DFT (r2SCAN) run on a-InGaZnO₄, In atom (bonded to 4 O and 1 H; to 5 O without the defect; 1.83 Å from the defect) at an O vacancy holding one H (charge +1; as H on metal; the missing O was bonded to 3 In and 1 Zn; nearest metals Zn at 1.9 Å, In at 2.0 Å, In at 2.4 Å, In at 2.4 Å and Ga at 3.5 Å) (remark: such values missed their lab check, which had only other elements; a learned potential made the glass) finished: ¹¹⁵In quadrupolar coupling constant C_Q = 88 MHz, EFG tensor asymmetry = 0.68